## C12H8Hg2I4N6 (space group P-1), (11-1) face, terminated by H (out of CH3) over CH2 (out of CH3) and 2 C, from the bulk band edges
r2SCAN+rVV10 results
electron affinity: 4.7 eV

## Dy2OS2 (space group Pnma), S monovacancy (VS), 4c site (0.4, 0.25, 0.01), most favorable growth conditions for this defect
r2SCAN with HSE06 band edges results
remark: further charges may be stable
formation energy with Fermi level at valence band top (charge +2): -2.54 eV
formation energy with Fermi level at valence band top (charge +1): -0.52 eV
formation energy with Fermi level at valence band top (charge 0): 2.22 eV

## NiScON (space group P4/mmm), (001) surface, ending in NiO over ScN, from the bulk band edges
hybrid DFT (HSE06) results
electron affinity: 2.4 eV

## silicon (Si), substitutional Pt (PtSi), at the defect's most favorable μ limit
r2SCAN with HSE06 band edges results
formation energy with Fermi level in mid gap: 1.55 eV